Calculations on the reaction O-H* + Ru(EtCp)(NC4H4) → O-Ru(EtCp)* + pyrrole (Ru(EtCp)(NC4H4) = (ethylcyclopentadienyl)(pyrrolyl)ruthenium) at a full inhibitor layer of acetic acid (bound by AcOH + OH* → C2H3O2* + H2O; 3.4 per nm²), less one molecule per cell, on amorphous SiO₂ film surface with an areal OH density of 4.1/nm² (lateral cell area 1.45 nm², under 10 Pa of gas) with transition-state theory on r2SCAN+rVV10 (remark: not checked against measurements; one patch of a glass that a learned potential made; the slab has a lower form; with estimated vibrations) yield a log10(net TOF / s⁻¹) at 150 °C, without competing reactions of -7.1, a log10(net TOF / s⁻¹) at 250 °C, without competing reactions of -6.1 and a log10(net TOF / s⁻¹) at 350 °C, without competing reactions of -5.5.